Calculated properties

With r2SCAN+rVV10, we obtain for RbLaSeS [#160] an abs(C_Q) for S of 0.263 MHz and a highest pure quadrupole resonance frequency of sulfur of 0.131 MHz.
With r2SCAN meta-GGA, we obtain for SrMg3(P2O7)2 [P21/c] a single-crystal elastic constant C11 of 156 GPa, a single-crystal elastic constant C12 of 53.1 GPa, a single-crystal elastic constant C13 of 63.0 GPa, a single-crystal elastic constant C22 of 146 GPa, a single-crystal elastic constant C23 of 57.1 GPa and a single-crystal elastic constant C33 of 213 GPa.
With r2SCAN+rVV10, we obtain for RbRuS₂ [#15] an effective mass of electrons of 2.80 m_e.
Calculations on Mn₃Ni₄Ga [#139] with r2SCAN meta-GGA (remark: metallic, and in good metals electrons carry most of the heat) yield a bulk-to-shear modulus ratio of 2.34, a longitudinal wave speed c_L of 5.55 km s⁻¹, a transverse sound velocity of 2.89 km s⁻¹, a v_m of 3.24 km s⁻¹, a characteristic Debye temperature Θ of 419 K and an amorphous limit of the lattice thermal conductivity of 1.2 W m-1 K-1.